Simulation summary

[PBEsol ΔSCF on HSE06 geometries] Al2O3 on In0.5Ga0.5As(001) with As termination, O atom (bonded to 3 Al at 1.82 to 1.90 Å; 2.4 Å from the defect's centre; 3.5 Å into the amorphous Al2O3 from the interface) at an O vacancy (charge 0; 2.8 Å into the amorphous Al2O3 from the interface) in a stack (remark: atoms' shifts narrowly missed their lab check; one small model of the interface; the alloy is an ordered stand-in): O 1s XPS peak shift toward higher binding energy from the average position inside the amorphous Al2O3 before the defect is introduced = 0.38 eV, ΔE_init(O 1s) relative to the mean binding energy inside defect-free a-Al2O3 = 0.74 eV, O 1s CLS, screening part (ref. mean line inside defect-free a-Al2O3) = -0.36 eV
[LAK ΔSCF on r2SCAN geometries] In-Ga-O in the amorphous phase (In:Ga at. ratio 1:2), O atom (neighbours Ga at 1.80 Å (which has 4 O), Ga at 1.86 Å (5 O), In at 2.33 Å (6 O); 2.6 Å from the defect) at an O vacancy (charge 0; the missing O was bonded to 3 Ga; nearest metals Ga at 1.6 Å, Ga at 2.0 Å, Ga at 2.1 Å, In at 3.3 Å and Ga at 3.4 Å) (remark: not checked against measurements; a learned potential made the glass; includes a lasting rearrangement of the glass): O 1s binding energy relative to the average for oxygen in the defect-free film = -0.29 eV
[HSE06 ΔSCF on r2SCAN geometries] amorphous 1:1:2 indium-gallium-zinc oxide, O atom (neighbours Ga at 1.89 Å (which has 4 O), Zn at 2.01 Å (4 O), Zn at 2.02 Å (4 O), Zn at 2.20 Å (4 O); 2.74 Å from the defect) at an O vacancy holding two H (charge 0; as two H on metals; the missing O was bonded to 1 In, 1 Ga and 2 Zn; nearest metals In at 2.1 Å, Zn at 2.1 Å, Zn at 2.1 Å, Ga at 2.5 Å and Zn at 3.4 Å) (remark: not checked against measurements; a learned potential made the glass): O 1s binding energy relative to the average for oxygen in the defect-free film = 0.16 eV
[PBEsol ΔSCF on HSE06 geometries] Al2O3 on Ga-terminated GaAs(001), O atom (bonded to 1 Ga at 1.81 Å, 1 Al at 1.83 Å and 1 Mg at 1.94 Å; bonded to the added Mg; 0.3 Å into the amorphous Al2O3 from the interface) at a Ga dangling bond (backed by two As and one O) with Mg in place of the Ga (charge +2; 0.2 Å into the amorphous Al2O3 from the interface) in a stack (remark: atoms' shifts narrowly missed their lab check; one small model of the interface; includes a wider rearrangement of the stack; atoms move off their sites; the defect has rebonded away from its first site): O 1s XPS peak shift toward higher binding energy from the average position inside the amorphous Al2O3 before the defect is introduced = -0.78 eV, ΔE_init(O 1s) relative to the mean binding energy inside defect-free a-Al2O3 = 0.02 eV, O 1s CLS, screening part (ref. mean line inside defect-free a-Al2O3) = -0.80 eV
[LAK ΔSCF on r2SCAN geometries] amorphous In-Ga-Zn oxide (In:Ga:Zn = 5:1:6), O atom (neighbours Zn at 2.00 Å (which has 5 O), In at 2.11 Å (6 O), In at 2.15 Å (5 O), In at 2.28 Å (6 O)), defect-free, quenched sample 5 (remark: not checked against measurements; a learned potential made the glass): O 1s binding energy relative to the average for oxygen in the defect-free film = -0.42 eV
[r2SCAN ΔSCF on HSE06 geometries] HfO2 on (0001)-oriented GaN, O atom (bonded to 1 N at 1.48 Å and 2 Hf at 2.35 to 2.40 Å; 1.5 Å from the defect's centre; 0.4 Å into the amorphous HfO2 from the interface at the N face (000-1) of GaN) at an N dangling bond (backed by three Ga) (charge +1; 0.9 Å into the GaN from the interface at the N face (000-1) of GaN) in a stack (remark: atoms' shifts narrowly missed their lab check; one small model of the interface; the defect has rebonded away from its first site): O 1s XPS peak shift toward higher binding energy from the average position inside the amorphous HfO2 before the defect is introduced = 1.29 eV
[HSE06 ΔSCF on r2SCAN geometries] amorphous 2:3:1 indium-gallium-zinc oxide, O atom (neighbours Ga at 1.88 Å (which has 4 O), Ga at 1.88 Å (4 O), Ga at 1.89 Å (5 O)), defect-free, quenched sample 3 (remark: not checked against measurements; a learned potential made the glass): O 1s binding energy relative to the average for oxygen in the defect-free film = 0.69 eV
[r2SCAN ΔSCF] zircon (ZrSiO4), Zr-site La (La_Zr), charge -1, atom: O with 1 Si at 1.60 Å, 1 Zr at 2.16 Å and 1 La at 2.32 Å, 2.3 Å from the defect (remark: such values missed their lab check): O 1s core-level shift relative to the perfect crystal = -0.64 eV, O 1s BE shift due to initial-state effects, relative to the perfect lattice = -0.74 eV, final-state contribution to the O 1s core-level shift relative to the perfect crystal = 0.10 eV
[HSE06 ΔSCF on r2SCAN geometries] quartz (silica) (space group P3_221, #154), Al-Li pair (Al_Si–Li_i), charge 0, atom: O with 1 Si at 1.60 Å, 1 Al at 1.77 Å and 1 Li at 1.92 Å, 1.8 Å from the defect (remark: such values missed their lab check): O 1s core-level shift relative to the perfect crystal = -0.74 eV
[HSE06 ΔSCF on r2SCAN+rVV10 geometries] a-InGaZnO4 with OH coverage of 6.9 nm⁻², O atom (in ClH2OSi; bonded to H and Si; donating an H bond to O) of the adsorbed product of the step O-SiHCl2* + H2O → O-SiHCl(OH)* + HCl (earlier: SiHCl3 binds at O-H and loses Cl as HCl), coverage 0.86 per nm² (remark: not checked against measurements; one small patch, and a learned potential made the glass; the surface is metastable, as it has a lower form; the product may have lower forms): E_B(O 1s) − E_B(O 1s of O bonded to 2 H in gas-phase H2O) = -3.22 eV
[HSE06 ΔSCF on r2SCAN geometries] beta-Ga2O3 (space group C2/m), Li on Ga's site next to interstitial Li, charge -1, on the Ga site with 6 O at 1.94 to 2.08 Å, atom: O with 2 Ga at 1.79 Å and 1 Li at 1.83 Å, 1.8 Å from the defect (remark: such values missed their lab check): O 1s binding energy shift with respect to the corresponding site in the pristine bulk = -1.30 eV, O 1s binding energy minus its site-averaged value in the defect-free lattice = -1.17 eV
[r2SCAN ΔSCF on r2SCAN+rVV10 geometries] clean (0001) surface of β-Si3N4, O atom (in CHO; bonded to C, and to Si of the surface) of reacted HCOOH (split into OH (on Si) and CHO (on N and Si)), coverage 0.67 per nm² (remark: not checked against measurements; the surface is metastable, as it has a lower form; other products may be lower; less sure, as electrons probably drifted into a level that the hole pulls down): O 1s BE shift (reference: O attached to C in HCOOH vapor) = 0.19 eV, final-state relaxation contribution to the O 1s chemical shift from oxygen bonded to carbon in the free HCOOH molecule = -2.16 eV
[r2SCAN ΔSCF on HSE06 geometries] monoclinic HfO2(001)/amorphous SiO2 stack, O atom (bonded to 3 Hf at 2.02 to 2.07 Å; 2.3 Å from the defect's centre; 6.0 Å into the monoclinic HfO2 from the interface) at interstitial H (charge -1; 4.5 Å into the monoclinic HfO2 from the interface) in a stack (remark: atoms' shifts narrowly missed their lab check; one small model of the interface): O 1s core-level shift (CLS) referenced to the mean binding energy within the m-HfO2 in the absence of the defect = -0.43 eV
[PBEsol ΔSCF on HSE06 geometries] HfO2/SiO2 gate stack on Si0.75Ge0.25(001) biaxially strained to Si, O atom (bonded to 2 Si at 1.65 to 1.66 Å with an angle of 144°; 3.3 Å from the defect's centre; 2.8 Å into the amorphous SiO2 from the SiO2/HfO2 interface nearest the channel's lower face) at a Si dangling bond (backed by two Ge and one Si) with added S (charge -1; 0.2 Å into the Si0.75Ge0.25 from the Si0.75Ge0.25/SiO2 interface at the channel's lower face) in a stack (remark: atoms' shifts narrowly missed their lab check; one small model of the interface; the alloy is an ordered stand-in): O 1s core-level shift relative to the same atom in the defect-free structure = -0.51 eV, initial-state term of ΔE_B(O 1s) relative to the same atom in the defect-free model = -0.36 eV, O 1s ΔBE, final-state part (with defect minus without, same atom) = -0.15 eV
[HSE06 ΔSCF] a-Al2O3-coated a-InGa3Zn2O8, O atom (bonded to 1 O at 1.45 Å, 1 Ga at 1.97 Å and 1 In at 2.23 Å; 3.3 Å from the defect's centre; 3.2 Å into the amorphous InGa3Zn2O8 from the interface) at a Ga vacancy with added H (charge 0; 1.5 Å into the amorphous InGa3Zn2O8 from the interface) in a stack (remark: atoms' shifts narrowly missed their lab check; one small model of the interface; includes a wider rearrangement of the stack; atoms move off their sites): O 1s XPS peak shift toward higher binding energy from the average position inside the amorphous InGa3Zn2O8 before the defect is introduced = 1.85 eV
[r2SCAN ΔSCF] A-lanthanum oxide, Hf-N pair (Hf_La–N_O), charge -2, on the O site with 4 La at 2.37 to 2.45 Å, atom: O with 1 Hf at 2.23 Å, 4 La at 2.75 to 2.80 Å and 2 O at 2.81 Å, 2.2 Å from the defect (remark: such values missed their lab check): O 1s binding energy shift with respect to the corresponding site in the pristine bulk = 0.02 eV, O 1s binding energy minus its site-averaged value in the defect-free lattice = -0.24 eV, initial-state term of ΔE_B(O 1s) (defective minus perfect crystal, same site) = -0.02 eV, core-hole screening component of the oxygen 1s XPS chemical shift vs. the same crystallographic site in the defect-free crystal = 0.04 eV
[r2SCAN ΔSCF] In-Zn-O in the amorphous phase (In:Zn at. ratio 1:5), O atom (neighbours Zn at 1.91 Å (which has 4 O), Zn at 1.96 Å (3 O), Zn at 2.03 Å (4 O), In at 2.16 Å (5 O); 2.51 Å from the defect) at an O vacancy (charge 0; the missing O was bonded to 1 In and 3 Zn; nearest metals Zn at 1.7 Å, Zn at 1.7 Å, Zn at 1.7 Å, In at 2.5 Å and In at 3.4 Å) (remark: not checked against measurements; a learned potential made the glass): O 1s binding energy relative to the average for oxygen in the defect-free film = -0.06 eV
[r2SCAN ΔSCF on r2SCAN+rVV10 geometries] bare (-111) surface of monoclinic ZrO2, O atom (bonded to C; one of 3 alike) of intact adsorbed dicobalt hexacarbonyl tert-butylacetylene, coverage 0.75 per nm² (remark: not checked against measurements; at best metastable, as a reacted form is lower; less sure, as electrons probably drifted into a level that the hole pulls down): core-level O 1s binding-energy shift (relative to O bonded to C in gaseous CCTBA) = -1.40 eV, final-state (screening) part of the O 1s shift (relative to O bonded to C in gaseous CCTBA) = -1.12 eV
[LAK ΔSCF on r2SCAN geometries] amorphous In2O3, hydroxyl's O at interstitial H (charge -1; with two electrons trapped on metals) (remark: a learned potential made the glass; without the cell's charged background, about 0.2 eV higher per unit of positive charge; most sites may ionize in a larger cell; some sites aren't minima in HSE06; most sites include a lasting rearrangement of the glass; most sites are probably less stable than at charge +1): O 1s ⟨ΔE_b⟩ over 35 sites (zero at the mean O binding energy of the film without defects) = 1.35 eV, O 1s core-level shift (CLS) from the mean O 1s BE of the defect-free film, minimum across 35 sites = 0.56 eV, O 1s BE shift vs. the defect-free film's O mean (highest of 35 sites) = 2.09 eV, mean O 1s binding energy of the 4 sites bound to 2 In minus that of all O atoms in the defect-free film = 1.32 eV, mean O 1s binding energy of the 30 sites bound to 3 In minus that of all O atoms in the defect-free film = 1.36 eV
[r2SCAN ΔSCF] amorphous In-Ga-Zn oxide (In:Ga:Zn = 3:1:1), O atom (neighbours Zn at 1.88 Å (which has 4 O), In at 2.10 Å (5 O), In at 2.14 Å (6 O); 2.38 Å from the defect) at an O vacancy with one H 3.4 Å away (charge -1; as H on metal; the missing O was bonded to 2 In, 1 Ga and 1 Zn; the metals nearest to the vacant site are In at 1.9 Å, In at 1.9 Å, In at 2.5 Å, Zn at 2.5 Å and Ga at 3.3 Å) (remark: not checked against measurements; a learned potential made the glass; metals trap two of the electrons, and in HSE06 such forms are almost never as stable as charge +1; without the cell's charged background, about 0.2 eV higher per unit of positive charge): O 1s binding energy relative to the average for oxygen in the defect-free film = -1.49 eV
[HSE06 ΔSCF on r2SCAN geometries] cubic yttrium oxide, Ge-O pair (Ge_Y–O_i), charge +1, on the Y site with 6 O at 2.25 to 2.33 Å, atom: O with 1 O at 1.48 Å, 1 Ge at 1.92 Å and 2 Y at 2.48 to 2.69 Å, part of the defect (remark: such values missed their lab check): O 1s core-level shift relative to the perfect crystal = 3.58 eV
[RPBE ΔSCF on r2SCAN+rVV10 geometries] pristine W(110), O atom (bonded to H and O) of intact adsorbed H2O2, coverage 0.88 per nm² (remark: not checked against measurements; at best metastable, as a reacted form is lower): O 1s CLS (ref. O bonded to H and O in gaseous H2O2, work function of the adsorbate-free surface added) = -5.11 eV
[r2SCAN ΔSCF on HSE06 geometries] Al2O3 on 4H-SiC(0001), O atom (bonded to 4 Al at 1.78 to 2.13 Å; 3.4 Å from the defect's centre; 5.1 Å into the amorphous Al2O3 from the interface at the C face (000-1) of 4H-SiC) at an O vacancy (charge +2; 5.3 Å into the amorphous Al2O3 from the interface at the C face (000-1) of 4H-SiC) in a stack (remark: atoms' shifts narrowly missed their lab check; one small model of the interface; includes a wider rearrangement of the stack): O 1s XPS peak shift toward higher binding energy from the average position inside the amorphous Al2O3 before the defect is introduced = 0.65 eV
[HSE06 ΔSCF on r2SCAN geometries] amorphous In-Zn oxide (In:Zn = 2:1), O atom (neighbours In at 2.08 Å (which has 6 O), In at 2.08 Å (6 O), In at 2.15 Å (6 O); 3.44 Å from the defect) at an O vacancy holding one H (charge +1; as H on metal; the missing O was bonded to 3 In; nearest metals In at 2.0 Å, In at 2.3 Å, In at 3.4 Å, In at 3.6 Å and In at 3.8 Å) (remark: not checked against measurements; a learned potential made the glass; without the cell's charged background, about 0.2 eV higher per unit of positive charge): O 1s binding energy relative to the average for oxygen in the defect-free film = -0.46 eV